Simulation summary

crystal & case & method & remark & shortest W-Al distance [Å] & shortest W-Ni distance [Å] & shortest W-W distance [Å] & expansion normal to the boundary, relative to the clean one [Å] \\
\hline
W_Ni at the Σ5(210)[001] STGB in NiAl (CsCl structure) & GB solute coverage = 5.45 atoms nm⁻² & r2SCAN & the solute changed the boundary's structure & 2.63 & 2.67 & 2.86 & 0.17 \\